We ran DFT-LDA on Mo<sub>3</sub>VSe<sub>8</sub> [P-6m2] and found that its computed energy gap is 0.0 eV.
When Mo<sub>10</sub>Si<sub>6</sub>C [P-31m] (using the Nb<sub>10</sub>Si<sub>6</sub>C cell parameters) is calculated with DFT (PBEsol), the computed energy gap is 0.0 eV.
We ran vdW-DF3-opt1 on Sc<sub>4</sub>ZnAuAg<sub>6</sub> [I4mm] and found that its computed energy gap is 0.0 eV.
We ran HSEsol on Nb<sub>2</sub>V<sub>2</sub>Cr<sub>6</sub>CoNi [P2/m] and found that its computed energy gap is 0.0 eV.